Simulation summary

formula	space group	system	method	remark	result
C3Lu4	I-43d	-	r²SCAN	-	density 11.16 g/cm³; average nearest-neighbor distance 2.352 Å; unit-cell parameter a 7.594 Å; mean distance between the lutetium site and the 3 closest atoms 2.352 Å
Sn2PAs	R3m	-	GGA-PBEsol	doubtful	direction-averaged optical dielectric constant 11.23; long-wavelength index of refraction (isotropic average) 3.352
CdMgO2	R-3m	-	LDA	-	theoretical min. direct gap 1.823 eV
AlIn2N4Sc	Cmmm	-	rVV10	doubtful: it includes the strain energy of another functional's geometry	formation enthalpy -0.5 eV/atom
Zr2Si3C5	Imm2	-	GGA-PBEsol	-	incompressibility 198 GPa
Br4FrK3	Cmmm	-	r2SCAN+SOC	-	formation enthalpy -2.0 eV/atom
AuCuHf2	P4/mmm	-	LAK	-	theoretical energy gap 0.0 eV
ZrVS4	Cm	on the lattice of ZrMoS4	rVV10	without LO-TO splitting	highest-frequency Γ mode without LO–TO splitting 368 cm^-1
Ga7PSb6	I-4m2	-	HSE	-	theoretical energy gap 0.8 eV
LuScCCl2	P2/m	-	rVV10	doubtful: it relaxed to a cell whose proportions differ from the given one's by over 8%	orientationally averaged effective hole mass (harmonic average) 0.834 m_0; isotropic shear modulus μ (Hill approximation) 27.99 GPa; Hill-averaged Young's modulus 70.30 GPa; ω_max(Γ) of the simulation cell 568.6 cm^-1; E_mix (ref. Lu2CCl2 and Sc2CCl2, both R-3m) 9.465 meV/atom; ν_VRH 0.256
Cs2S3SeSn2Sr	Cm	-	HSE	-	ω_max(Γ) of the simulation cell 294.4 cm^-1; E_mix (ref. Cs2SrSn2Se4 and Cs2SrSn2S4, both C2/m) 0.635 meV/atom
CaFeOS	P2_1	under biaxial strain of +2.4% in the (100) plane, other dimensions fixed	PET-OMat-S+D3(BJ) (machine-learned potential)	-	ω_max(Γ) of the simulation cell 518.4 cm^-1; strain energy 10.45 meV/atom; average in-plane stress (tensile positive) 3.675 GPa
La6MnN2Zn	I4/mmm	-	PBEsol+SOC	doubtful: the cell and its end members may not have kept one structure	E_mix (ref. La3ZnN and La3MnN, both P4/mmm) 5.795 meV/atom
Bi2La2LuPSbY	Pm	-	vdW-DF-cx	-	DOS within ~0.4 eV of EF 0.213 states/eV per atom
Cd5MgS4Se2	P-3m1	-	r²SCAN	-	lowest Γ-point phonon frequency excluding acoustic modes (imaginary reported as negative) 40.71 cm^-1
AuCo4Ni	P4/mmm	-	r2SCAN-L	-	formation enthalpy 0.1 eV/atom